Computed values

1. Si2C3 (Cm), Ge substituting for C (site 6 of 6), 1 in 30: DSH calculated width of the largest electronic gap close to E<sub>F</sub> 1.623 eV, calculated electronic gap between occupied and empty levels 1.623 eV